Simulation summary

Calculations on orthorhombic Y₆ZnSi₂ (space group No. 71) with r2SCAN meta-GGA yield an unscreened free-electron (Drude) plasma energy of 1.36 eV, a minimum unscreened plasma energy over polarizations of 1.19 eV, a first (lowest) plasmon energy of 13.38 eV, a solar absorptance αs (opaque) of 48 %, a daylight transmission at 10 nm thickness of 28 % and a bandwidth of hyperbolic dispersion of 0.00 eV.
Calculations on orthorhombic Ca₂Zn₃Sn (space group No. 69) with r2SCAN meta-GGA yield an unscreened free-electron (Drude) plasma energy of 3.38 eV, a minimum unscreened plasma energy over polarizations of 3.11 eV, a first (lowest) plasmon energy of 12.24 eV, a Q_LSP (−ε′/ε″) at 633 nm of 0.32, a solar absorptance αs (opaque) of 40 % and a daylight transmission at 10 nm thickness of 28 %.
Calculations on trigonal LiYPd₂P₂ (space group No. 164) with r2SCAN meta-GGA yield an unscreened free-electron (Drude) plasma energy of 5.40 eV, a minimum unscreened plasma energy over polarizations of 5.01 eV, a first (lowest) plasmon energy of 17.31 eV, a Q_LSP (−ε′/ε″) at 633 nm of 0.31, a solar absorptance αs (opaque) of 45 % and a daylight transmission at 10 nm thickness of 60 %.
Calculations on monoclinic AgZn₃Al₄ (space group No. 12) with r2SCAN meta-GGA yield an unscreened free-electron (Drude) plasma energy of 8.45 eV, a minimum unscreened plasma energy over polarizations of 7.72 eV, a first (lowest) plasmon energy of 13.88 eV, a Q_LSP (−ε′/ε″) at 633 nm of 1.4, a solar absorptance αs (opaque) of 14 % and a daylight transmission at 10 nm thickness of 9 %.
Calculations on La5Sn11 (space group Immm) with r2SCAN meta-GGA yield an unscreened free-electron (Drude) plasma energy of 3.64 eV, a minimum unscreened plasma energy over polarizations of 1.73 eV, a first (lowest) plasmon energy of 13.18 eV, a Q_LSP (−ε′/ε″) at 633 nm of 0.17, a solar absorptance αs (opaque) of 38 % and a daylight transmission at 10 nm thickness of 23 %.
With r2SCAN meta-GGA, we obtain for monoclinic Y₃Pt₄Ge₂ (space group No. 12) an unscreened free-electron (Drude) plasma energy of 3.80 eV, a minimum unscreened plasma energy over polarizations of 2.89 eV, a first (lowest) plasmon energy of 14.16 eV, a Q_LSP (−ε′/ε″) at 633 nm of 0.33, a solar absorptance αs (opaque) of 42 % and a daylight transmission at 10 nm thickness of 39 %.
Calculations on monoclinic Y₄GePS₂ (space group No. 10) with r2SCAN meta-GGA yield an unscreened free-electron (Drude) plasma energy of 3.88 eV, a first (lowest) plasmon energy of 16.64 eV, a solar absorptance αs (opaque) of 63 %, a daylight transmission at 10 nm thickness of 51 %, a bandwidth of hyperbolic dispersion of 0.00 eV and a ⟨ε2^inter⟩ (800–2500 nm) of 3.1.
Calculations on CaRuZn (space group Imma) with r2SCAN meta-GGA yield an unscreened free-electron (Drude) plasma energy of 4.29 eV, a minimum unscreened plasma energy over polarizations of 3.57 eV, a Q_LSP (−ε′/ε″) at 633 nm of 0.31, a solar absorptance αs (opaque) of 39 %, a daylight transmission at 10 nm thickness of 26 % and a ⟨ε2^inter⟩ (800–2500 nm) of 36.